Simulation summary

| compound | space group | system | functional | result |
|---|---|---|---|---|
| orthorhombic Al2CaS2Se2 | Cccm | - | DFT-r2SCAN | lattice constant a 6.096 Å; lattice constant b 10.33 Å; lattice constant c 10.56 Å |
| triclinic Sn3AsTe2 | P-1 | Cl_{Te}, 1 out of 12 | DFT-PBEsol | lattice constant a 6.028 Å; lattice constant b 7.564 Å; lattice constant c 8.528 Å; mean distance from the doped site to its 6 nearest neighbours 3.150 Å; change in volume per atom 0.176 % |
| double perovskite TaAlSr2O6 | - | Cr_{Ta}, 1 out of 4 | DFT-r2SCAN | lattice constant a 7.745 Å; mean distance from the doped site to its 6 nearest neighbours 1.898 Å; change in volume per atom -1.864 % |
| In2Al2PAs3 | Pmm2 | Si substituting for P, 1 in 4 | DFT-r2SCAN | lattice constant a 4.134 Å; lattice constant b 8.242 Å; lattice constant c 5.868 Å; mean distance from the doped site to its 4 nearest neighbours 2.495 Å; change in volume per atom 0.693 % |